Calculations on an atomically thin sheet of indium monosulfide (two monolayers stacked with a 180° twist, sulfur over hollow sites) with HSE06 yield an ionization potential of 6.6 eV.

Calculations on a sheet of MoS2 with HSE06 yield an ionization potential of 6.4 eV.

With rev-vdW-DF2, we obtain for an atomically thin sheet of Ge2SbBiSe5 (double layer, interlayer rotation 180°, Se over a subsurface Se site) (remark: doubtful) an ionization potential of 5.3 eV.

With rev-vdW-DF2, we obtain for a sheet of SnSSe (two layers, turned 180°, Se over Se) (remark: doubtful) an ionization potential of 6.6 eV.

Calculations on an atomically thin sheet of AsSbSe2Te (bilayer, 180° twist, Se on top of As) with vdW-DF-cx (remark: doubtful) yield an ionization potential of 5.4 eV.

With PBE+D3(BJ), we obtain for an atomically thin sheet of ZrAsBr (remark: doubtful) an ionization potential of 5.2 eV.

With optB88-vdW, we obtain for an atomically thin sheet of BiSnSbTe4 (bilayer, 180° twist, Te on top of Bi) (remark: doubtful) an ionization potential of 5.2 eV.

With PBE+D3(BJ), we obtain for an atomically thin sheet of gallium selenide (bilayer, 180° twist, Se on top of Ga) an ionization potential of 5.5 eV.

Calculations on an atomically thin sheet of SnSb2Te4 (bilayer, 0° twist, Te atop Sb) with r2SCAN yield an ionization potential of 4.7 eV.

Calculations on an atomically thin sheet of copper(I) iodide with revPBE+D3(BJ) yield an ionization potential of 4.6 eV.

Calculations on an atomically thin sheet of bismuth selenide (bilayer, 180° twist, Se on top of Bi) with TPSS yield an ionization potential of 5.6 eV.

Calculations on an atomically thin sheet of WSeTe (bilayer, 180° twist, Te on top of Se) with r2SCAN (remark: doubtful) yield an ionization potential of 5.5 eV.

With PBE+SOC, we obtain for a sheet of GeSe (two layers, parallel, Ge over Se) (remark: doubtful) an ionization potential of 5.7 eV.

Calculations on a sheet of PtSSe (two layers, turned 180°, Se over Se) with LDA (remark: doubtful) yield an ionization potential of 6.0 eV.

Calculations on an atomically thin sheet of cadmium iodide with revPBE+D3(BJ)+SOC yield an ionization potential of 5.8 eV.

Calculations on a sheet of WSe2 (two layers, turned 180°, Se over Se) with HSE06@PBE (remark: doubtful: the step to a band edge, which was taken from another method's bands, may not hold here) yield an ionization potential of 5.3 eV.